PBEsol on r2SCAN+rVV10 geometries gives a free-standing (110) film of 6 cation layers cut from tetragonal (P42/nmc) Hf0.5Zr0.5O2 (indexed on a 3.6 × 3.6 × 5.2 Å cell, Hf and Zr in alternate planes, in-plane lattice relaxed, with areas as cut, bare) (remark: not checked against measurements) a surface energy (mean of both faces) of 1.76 J m-2, an energy with respect to the bulk monoclinic (P21/c) phase of 586.8 meV per cation, a ΔE_bulk of the parent phase relative to the m-phase (P21/c) of 106.6 meV per cation and an absolute vacuum-level difference between the two surfaces of 0.01 eV.
PBEsol on r2SCAN+rVV10 geometries gives a free-standing (110) film of 12 cation layers cut from rock salt (Fm-3m) GaN (bare) (remark: not checked against measurements; it may have no barrier to the lower form; only metastable) a surface energy (mean of both faces) of 1.36 J m-2, an energy above the bulk wurtzite phase (P63mc) of 1051.3 meV per cation and an absolute vacuum-level difference between the two surfaces of 0.00 eV.
HSE06 on r2SCAN+rVV10 geometries predicts that an M-phase (P21/c) HfO2 (110) film with 6 layers of metal ions and vacuum on both sides (uncovered surfaces) (remark: not checked against measurements) has a surface energy (mean of both faces) of 1.50 J m-2, an energy with respect to the bulk monoclinic (P21/c) phase of 590.8 meV per cation and an absolute vacuum-level difference between the two surfaces of 0.00 eV.
r2SCAN+rVV10 on rescaled PBEsol geometries predicts that the (2 1 -1) surface of WSi2 (C11b structure, unreconstructed, vicinal to (110), third lowest-energy edge termination in PBEsol at midway chemical potentials, whose least coordinated atom is W with 5 neighbours, with 1 fewer Si atom per period than the crystal and its terraces would have) (remark: not checked against measurements) has a surface energy (chemical potentials midway between the pure elements' limits) of 3.60 J m-2.
rev-vdW-DF2 gives a (201)-oriented surface of Cu-Al compound CuAl in C2/m (outer planes as cut: AlCu/Al/Al/Al2Cu at depths of 0.0/0.1/0.8/1.6 Å, axes: 12.1 × 4.1 × 6.9 Å) (remark: not checked against measurements) a surface energy (at mid-range chemical potentials) of 1.71 J m-2, a surface energy (Al-poor limit) of 1.76 J m-2 and a surface energy (Al-rich limit) of 1.66 J m-2.
LDA on rescaled PBEsol geometries gives a (553)-oriented surface of cobalt silicide (CoSi2) (fluorite structure, unreconstructed, stoichiometric, vicinal to (111), terraces terminated by a complete Si-Co-Si trilayer, most stable edge termination in PBEsol at mid-range chemical potentials, lowest-coordinated atom 6-fold Co) (remark: not checked against measurements) a surface energy of 1.99 J m-2.
r2SCAN+rVV10//rev-vdW-DF2 predicts that a (102)-oriented surface of rhodium silicide (RhSi) in Pnma (outer planes as cut: Rh/Rh/Si/Rh at depths of 0.0/0.5/1.1/1.4 Å, axes: 5.6 × 3.1 × 6.4 Å) (remark: not checked against measurements) has a surface energy (at mid-range chemical potentials) of 2.61 J m-2.
r2SCAN+rVV10 gives an M-phase (P21/c) ZrO2 (011) film with 8 layers of metal ions and vacuum on both sides (38 Å² surface cell, 1 HF added to each of the top and bottom faces) (remark: not checked against measurements) a surface energy (mean of both faces, relative to the crystal and free HF at 0 K) of 0.60 J m-2, an energy with respect to the bulk monoclinic (P21/c) phase and isolated HF at 0 K of 178.4 meV per cation and an E_ads per HF on the clean slab (negative if exothermic) of -2.838 eV.
RPBE//rev-vdW-DF2 gives a (103)-oriented surface of Nb-Al compound NbAl3 in I4/mmm (outer planes as cut: Al/Al/Nb/Al at depths of 0.0/0.6/1.2/1.7 Å, axes: 3.8 × 3.8 × 8.6 Å) (remark: not checked against measurements) a surface energy (at mid-range chemical potentials) of 1.88 J m-2.
one-shot HSE06 on r2SCAN+rVV10 orbitals and geometries predicts that a free-standing rutile (P42/mnm) TiO2(001) slab with 10 cation layers (4 adsorbed HCl per face in a 2×2 cell (84 Å²)) (remark: not checked against measurements) has a surface energy (mean of both faces, relative to the crystal and free HCl at 0 K) of 0.14 J m-2 and an E_ads per HCl on the clean slab (negative if exothermic) of -1.535 eV.
PBEsol on r2SCAN+rVV10 geometries gives free-standing rs-MgO(100) (bulk space group Fm-3m, thickness of 4 cation layers) (uncovered surfaces) (remark: not checked against measurements) a surface energy (mean of both faces) of 1.00 J m-2, an energy relative to the bulk rock salt (Fm-3m) phase of 273.3 meV per cation and an absolute vacuum-level difference between the two surfaces of 0.00 eV.
RPBE//rev-vdW-DF2 gives a (110)-oriented surface of titanium silicide (TiSi2) in Fddd (outer planes as cut: Si2/Si2/Ti2/Si2 at depths of 0.0/0.7/1.4/2.1 Å, axes: 4.8 × 8.3 × 8.5 Å) (remark: not checked against measurements) a surface energy (at mid-range chemical potentials) of 1.57 J m-2.
optB88-vdW//rev-vdW-DF2 predicts that the (101) surface of Rh2Si in Pnma (outer planes as cut: Si/Rh/Rh/Rh at depths of 0.0/0.2/0.5/0.7 Å, number 1 by rising energy of 2 such terminations, which differ deeper down, axes: 5.5 × 3.9 × 7.4 Å) (remark: not checked against measurements) has a surface energy (at mid-range chemical potentials) of 2.05 J m-2.
r2SCAN+rVV10 gives an unsupported ultrathin film of alpha-phase Al2O3 (corundum, R-3c) consisting of 12 cation layers parallel to (10-10) (9 adsorbed H2O per face per 62 Å² surface unit cell, indices based on a 4.8 × 4.8 × 13.0 Å unit cell) (remark: this method missed its lab check) a surface energy (mean of both faces, relative to the crystal and free H2O at 0 K) of -0.86 J m-2 and an E_ads per H2O on the clean slab (negative if exothermic) of -1.502 eV.
r2SCAN+rVV10//rev-vdW-DF2 predicts that a (101)-oriented surface of platinum silicide (Pt2Si) in I4/mmm (outer planes as cut: Pt/Pt/Si/Pt at depths of 0.0/1.7/2.5/3.3 Å, axes: 4.0 × 4.0 × 6.0 Å) (remark: not checked against measurements) has a surface energy (at mid-range chemical potentials) of 3.02 J m-2.
LDA on r2SCAN+rVV10 geometries gives a free-standing rutile (P42/mnm) SnO2(100) slab with 6 cation layers (2×1 cell, with 1 × (O replaced by 2 F) on each face per 30 Å² cell) (remark: not checked against measurements) a surface energy (mean of both faces, relative to the crystal and free HF and H2O at 0 K) of 0.74 J m-2, an energy relative to the bulk rutile (P42/mnm) phase and free HF and H2O at 0 K of 235.5 meV per cation, a substitution energy per O replaced with 2 F, relative to the clean slab, with HF as reactant and H2O as by-product (negative if exothermic) of -1.502 eV and an absolute vacuum-level difference between the two surfaces of 0.00 eV.